With PBE, we obtain for LuTiO3Cl(100) surface (C2/m, monoclinic) (slab thickness = 4.8 Å) an electron affinity of 4.22 eV.
With LDA, we obtain for MgZnO2(110) surface (P4/mmm, tetragonal) (slab thickness = 12.7 Å) an electron affinity of 3.53 eV.